DFT results

According to DFT (r2SCAN), Y2O2(O2) [C2/m] has a TDDFT reflectance at 58.4 nm of 6.1 %, a TDDFT reflectance at 30.4 nm of 3.62 %, an attenuation length at a wavelength of 58.4 nm from time-dependent DFT of 8.9 nm and an attenuation length at a wavelength of 30.4 nm from time-dependent DFT of 11.4 nm.